Calculated properties

| Formula | Symmetry | Functional | Result |
|---|---|---|---|
| MoCu2Al | Cmmm | r²SCAN+rVV10 | electronic density of states near the Fermi level (within about 0.4 eV) 0.280 states/eV per atom |
| TaNbPt4Al6 | I4/mmm | DFT (PBEsol) | electronic density of states near the Fermi level (within about 0.4 eV) 0.348 states/eV per atom; G_Hill 55.73 GPa; Hill-averaged Young's modulus 150.5 GPa; second-order elastic constant C11 224.0 GPa; second-order elastic constant C12 150.1 GPa; second-order elastic constant C13 150.6 GPa |
| Nb6AlIn2C3 | #8 | HSE06 hybrid DFT | electronic density of states near the Fermi level (within about 0.4 eV) 0.312 states/eV per atom; enthalpy of mixing ΔH_mix from the R3m end members Nb2InC and Nb2AlC 10.28 meV atom⁻¹ |
| HfNb4 | Fmmm | DFT-LDA | electronic density of states near the Fermi level (within about 0.4 eV) 1.408 states/eV per atom |